Cd2Zn2Mg2SSe5 (space group P3m1, #156) was studied in PBE, where its volume equals 26.1 Å³/atom. a rock-salt MgO(001) slab (8.5 Å thick film) was studied in HSE06@PBE, where its electron affinity equals 1.47 eV. As measured, MgO (Fm-3m) has an electron affinity of 1.2 eV. a CoP2(010) slab (space group P2_1/c, #14) (11.1 Å thick film) was studied in B3LYP (remark: doubtful: the step to a band edge, which was taken from another method's bands, may not hold here), where its electron affinity equals 4.64 eV. Within PBEsol, a (110) film of BAs (about 14 Å thick, with N for the outermost As) is found to have an electron affinity of 4.71 eV. Within PBE, a neutral Sb-site vacancy (V_Sb) in Au3La2Sb (space group Pmm2, #25) (+1% biaxial epitaxial strain on (001) (ordered-phase indexing), 24-atom simulation cell) is found to have a mean outward shift of the defect site's first shell of neighbours of -0.240 Å and a largest shift of a host atom of 0.289 Å. a cristobalite SiO2(100) slab (space group P4_12_12, #92) (7.6 Å thick film) was studied in PBEsol, where its calculated band gap equals 5.63 eV. As measured, bulk SiO2 (quartz, P3121) has a band gap of 9.0 eV (approximate). Within PBEsol, the (100) surface of LiFeP (space group P4/nmm) (7.3 Å film) (remark: doubtful) is found to have a surface energy of 1.86 J/m2. WSnS2TeSe (space group P3m1, #156) was studied in rVV10, where its density of states within about 0.4 eV of the Fermi level equals 0.253 states/eV per atom.